{"formula": "NaTi₂Se₃", "sg": "P6₃/mmc", "xc": "r2SCAN", "modulus of rigidity [GPa]": 35, "elastic modulus [GPa]": 86}
{"formula": "potassium metaphosphate", "sg": "Pbcm", "xc": "r2SCAN+rVV10", "modulus of rigidity [GPa]": 27.8, "elastic modulus [GPa]": 69.1}
{"formula": "Ti2MnFe3", "sg": "R-3m", "xc": "r2SCAN", "modulus of rigidity [GPa]": 89, "elastic modulus [GPa]": 219}
{"formula": "TiMnSi", "sg": "Pnma", "xc": "r2SCAN", "modulus of rigidity [GPa]": 99, "elastic modulus [GPa]": 237}
{"formula": "FePdPt", "sg": "P3m1", "xc": "r2SCAN", "modulus of rigidity [GPa]": 74, "elastic modulus [GPa]": 199}
{"formula": "Hg3As4O12Br2", "sg": "P-1", "xc": "r2SCAN+rVV10", "modulus of rigidity [GPa]": 25, "elastic modulus [GPa]": 62}
{"formula": "Fe₂O₂(OH)₂·H₂O", "sg": "P2₁", "xc": "r2SCAN+U+rVV10", "modulus of rigidity [GPa]": 57, "elastic modulus [GPa]": 146}
{"formula": "Cs4(OH)I3", "sg": "P4mm", "xc": "r2SCAN", "modulus of rigidity [GPa]": 7, "elastic modulus [GPa]": 17}
{"formula": "VNi₆Si", "sg": "P4/mmm", "xc": "r2SCAN", "modulus of rigidity [GPa]": 112, "elastic modulus [GPa]": 290}
{"formula": "MnGa₂", "sg": "P4/mmm", "xc": "r2SCAN", "modulus of rigidity [GPa]": 46, "elastic modulus [GPa]": 115}
{"formula": "C14 Laves phase NbFe₂", "sg": "P6₃/mmc", "xc": "r2SCAN+rVV10", "modulus of rigidity [GPa]": 96, "elastic modulus [GPa]": 244}
{"formula": "Y2GeS", "sg": "I41/amd", "xc": "r2SCAN+rVV10", "modulus of rigidity [GPa]": 56, "elastic modulus [GPa]": 137}